WC predicts that a (0001)-oriented surface of trigonal tellurium in P3₁21, trigonal (film thickness 6.0 Å) (remark: doubtful: it includes the strain energy of another functional's geometry) has a surface energy of 0.22 J m-2.

LDA predicts that NbW2Mo in P2/m (under +1% of biaxial strain in the (001) plane (on the ordered crystal's own axes)) has a mean density of states in a window of roughly ±0.4 eV centred on EF of 0.459 states/eV per atom.

r2SCAN gives InGa₅P₆ in Cm, monoclinic a directionally averaged hole effective mass (harmonic mean) of 0.225 m_0.

LDA predicts that a (100)-oriented surface of rutile germanium oxide (film thickness 11.2 Å) has a conduction band minimum below the vacuum level of 6.67 eV.

LDA (VWN) predicts that a (101̄0)-oriented surface of CoCu in P3̄m1, trigonal (film thickness 8.6 Å) (remark: doubtful: it includes the strain energy of another functional's geometry) has a surface energy of 2.39 J m-2.

SevenNet-l3i5 (machine-learned potential) predicts that a (0001)-oriented surface of Li₂AgGe in R3̄m, rhombohedral (film thickness 14.4 Å) has a surface energy of 0.51 J m-2.

PBEsol predicts that a neutral O interstitial in LaYTa2O8 in P2 (24-atom cell, from the pure elements) has a ΔEf of 0.81 eV.

LDA gives MgTiB₄ in Immm, orthorhombic a mean density of states in a window of roughly ±0.4 eV centred on EF of 0.261 states/eV per atom.

PBEsol gives the (11-20) surface of Ga2AlP3 in P3m1 (7.7 Å film) a theoretical energy gap of 1.17 eV.

PBE+D3 predicts that SnSi₂S₅O in P1, triclinic (remark: doubtful) has an average electron effective mass of 1.61 m_0.

r2SCAN predicts that the point defect P_O in a sheet of stannic oxide (4.17% P-doped) has a thickness between the outermost atoms of 2.871 Å, a ⟨d⟩ from the doped site to its 3 NNs of 2.531 Å and a ΔA_atom/A_atom of 1.530 %.

LDA gives the neutral point defect V_Fe (next to 4 B, 3 Co and 8 Fe) in Fe₃CoB₂ in Fmm2, orthorhombic (biaxially strained by +1.6% in the (010) plane (tetragonal {110}), cell of 24 atoms) a mean outward relaxation of the nearest neighbours around the defect of -0.030 Å and a maximum host-atom displacement of 0.090 Å.

PBE+D3(BJ) gives a 2D sheet of ordered W₀.₅Mo₀.₅S₂ in Cm, monoclinic (2-layer slab) (remark: doubtful) an E_vac − E_VBM of 5.37 eV.

PBE gives the (110) surface of FeAl in Pm-3m (16.3 Å film) a mean density of states in a window of roughly ±0.2 eV centred on EF of 1.036 states/eV per atom, an electron spin polarization in an energy window around EF of -58.14 % and a highest spin moment of any atom of 1.989 μB.

LDA gives a (110)-oriented surface of CrTiHfN₃ in I4mm, tetragonal (film thickness 8.6 Å) a WF of 3.14 eV.

PBE gives the neutral point defect Oᵢ in Pt₂Al₃ in P3̄m1, trigonal (-0.8% biaxial (0001) strain, 30-atom supercell, Al-rich conditions) (remark: doubtful: it includes the strain energy of another functional's geometry) a ΔEf of -0.77 eV.